At the r²SCAN+rVV10 level, the reaction Al-O + H2 → Al-H + H-O of one molecule with one Al-O bond in non-crystalline Al2SiO5 (in the pre-reaction complex at one representative 1.74 Å Al–O bond, attacked Al coordinated by 4 O, leaving O by 3 Al at 100° and 129° to that bond) (remark: a learned potential made the glass) shows a QTAIM charge of the attacked Al center of 2.50 e, a Bader charge of the leaving oxygen of -1.65 e, an AIM charge on the attacking hydrogen atom from the reactant molecule of 0.07 e and a QTAIM charge of the transferred H atom of -0.12 e.